DFT results

Calculations on polar orthorhombic (Pca21) HfO2 with Y on 6.25% of the cation sites and compensating vacancies on 1.56% of the O sites ((001) film at 0% biaxial strain, one quasi-random Hf30Y2O63 cell, uniform polarization reversal through the tetragonal structure) with r2SCAN+rVV10 (remark: the tetragonal structure is no minimum here, so the path may pass by others) yield an average anion displacement relative to the cations of 0.535 Å and a Z* of an anion averaged over its travel of -1.95 e.

With r2SCAN+rVV10, we obtain for In-doped polar orthorhombic ZrO<sub>2</sub> (Pca2₁) with In on 6.25% of cation sites and charge-compensating vacancies on 1.56% of O sites ((111) film at +2% biaxial strain, one quasi-random Zr30In2O63 cell, uniform polarization reversal with the polar and spacer layers swapping roles) an average anion displacement relative to the cations of 0.497 Å and a Z* of an anion averaged over its travel of -1.95 e.

With r2SCAN+rVV10, we obtain for wurtzite AlN co-doped with Zn (4.17% of cation sites) and Ge (4.17% of cation sites) (stress-free, one quasi-random Al44Zn2Ge2N48 cell, uniform polarization reversal through the layered hexagonal structure) an average anion displacement relative to the cations of 1.189 Å and a Z* of an anion averaged over its travel of -2.97 e.

With r2SCAN+rVV10, we obtain for Ca-doped polar orthorhombic HfO<sub>2</sub> (Pca2₁) with Ca on 6.25% of cation sites and charge-compensating vacancies on 3.12% of O sites ((001) film at 0% biaxial strain, one quasi-random Hf30Ca2O62 cell, uniform polarization reversal with the polar and spacer layers swapping roles) an average anion displacement relative to the cations of 0.517 Å and a Z* of an anion averaged over its travel of -1.96 e.

With r2SCAN+rVV10, we obtain for Y/H co-substituted polar orthorhombic HfO<sub>2</sub>, Y at 6.25% of the cation sublattice and H at 3.12% of the anion sublattice (stress-free, one quasi-random Hf30Y2O62H2 cell, uniform polarization reversal with oxygen crossing the cation planes, through Pbcm) an average anion displacement relative to the cations of 0.709 Å and a Z* of an anion averaged over its travel of -1.96 e.

With r2SCAN+rVV10, we obtain for polar o-phase (Pca21) HfO<sub>2</sub> containing uncompensated O vacancies at a site concentration of 3.12% ((001) film at -2% biaxial strain, Hf32O62 cell, uniform polarization reversal with oxygen crossing the cation planes, through Pbcm) an average anion displacement relative to the cations of 0.689 Å and a Z* of an anion averaged over its travel of -1.99 e.

Calculations on La/H co-substituted polar orthorhombic ZrO<sub>2</sub>, La at 6.25% of the cation sublattice and H at 3.12% of the anion sublattice (stress-free, one quasi-random Zr30La2O62H2 cell, uniform polarization reversal with oxygen crossing the cation planes, through Pbcm) with r2SCAN+rVV10 yield an average anion displacement relative to the cations of 0.721 Å and a Z* of an anion averaged over its travel of -1.95 e.

With r2SCAN+rVV10, we obtain for HfO<sub>2</sub>:(Ba,Nb) in the polar Pca2₁ phase, on 3.12% and 6.25% of cation sites respectively (stress-free, one quasi-random Hf29Nb2BaO64 cell, uniform polarization reversal with the polar and spacer layers swapping roles) an average anion displacement relative to the cations of 0.578 Å and a Z* of an anion averaged over its travel of -1.95 e.

Calculations on wurtzite AlN co-doped with Zn (16.7% of cation sites) and Ti (16.7% of cation sites) ((0001) film at +3% biaxial strain, one quasi-random Al32Zn8Ti8N48 cell, uniform polarization reversal through the layered hexagonal structure) with r2SCAN+rVV10 yield an average anion displacement relative to the cations of 1.022 Å and a Z* of an anion averaged over its travel of -3.10 e.

Calculations on polar orthorhombic (Pca21) Hf0.25Zr0.75O2 with Y on 12.5% of the cation sites and compensating vacancies on 3.12% of the O sites (stress-free, one quasi-random Zr21Hf7Y4O62 cell, uniform polarization reversal with the polar and spacer layers swapping roles) with r2SCAN+rVV10 (remark: a more distorted form of the stress-free polar phase is lower) yield an average anion displacement relative to the cations of 0.458 Å and a Z* of an anion averaged over its travel of -1.98 e.

With r2SCAN+rVV10, we obtain for wurtzite Al<sub>0.67</sub>Sc<sub>0.33</sub>N with Si on 8.33% of the cation sites and C on 8.33% of the anion sites (stress-free, one quasi-random Al28Sc16Si4C4N44 cell, uniform polarization reversal through the layered hexagonal structure) an average anion displacement relative to the cations of 1.013 Å and a Z* of an anion averaged over its travel of -3.10 e.